* Y₃InSe₆ (#146): strained cells' stresses (r2SCAN) input longitudinal modulus for the AMSET calculation 92 GPa
* Zr₃P(211) (#86): DFT-r2SCAN E_surf 1.87 J/m²